Simulation summary

Crystal & Symmetry & Case & Method & Result & experiment \\
\hline
rhombohedral ScZn$_{2}$SbO$_{6}$ & R3, rhombohedral & neutral interstitial O ($\mathrm{O_{i}}$), 40-atom cell & RS-DDH & calculated widest DOS gap near the Fermi level E$_{F}$ 4.858 eV; calculated E$_{gap}$ (HOMO-LUMO) 4.858 eV & - \\
hexagonal MoRuGe(11-20) slab & P-6m2, hexagonal & 10.5 Å film & HSEsol+SOC & calculated E$_{g}$ 0.00 eV & - \\
Ga3Al3NAs5 & Pm & neutral Al vacancy (next to 2 N), 24-atom cell & optB88-vdW & electronic density of states near the Fermi level (within about 0.4 eV) 0.249 states/eV per atom & - \\
C1 Mo1 N2 Nb2 & P3m1, #156 & - & r2SCAN-L & electronic density of states near the Fermi level (within about 0.4 eV) 0.217 states/eV per atom & - \\
Ca2AgCu2 & C2/c & - & PBEsol & atomic volume 20.6 Å^3/atom & - \\
cubic CoAl$_{2}$ & Fm-3m, cubic & - & PBEsol & atomic volume 14.7 Å^3/atom & - \\
WCr4Ga & F-43m & - & MVS & electronic density of states near the Fermi level (within about 0.4 eV) 0.674 states/eV per atom & - \\
trigonal W$_{2}$TiSiC$_{4}$(11-20) slab & P3m1, trigonal & 8.0 Å film & r2SCAN+SOC & E$_{vac}$ − E$_{CBM}$ 4.39 eV & - \\
trigonal CaPt$_{6}$B$_{2}$ & P-31m, trigonal & neutral C interstitial ($\mathrm{C_{i}}$), 27-atom cell & PBEsol & electronic density of states near the Fermi level (within about 0.4 eV) 0.265 states/eV per atom & - \\
monoclinic aluminum oxide(010) slab & P2$_{1}$/c, monoclinic & 18.0 Å film & SevenNet-0 (machine-learned potential) & surface formation energy 1.07 J/m^2 & Al2O3 (phase not stated): mean surface energy = 0.905 J/m² (polycrystal) \\
monoclinic Hf$_{3}$Rh$_{2}$PdGaAl$_{2}$ & Cm, monoclinic & - & optB88-vdW & electronic density of states near the Fermi level (within about 0.4 eV) 0.474 states/eV per atom & - \\
MnNi4Ge & C2/m & (100) surface, 11.2 Å film & r2SCAN & surface formation energy 2.24 J/m^2 & - \\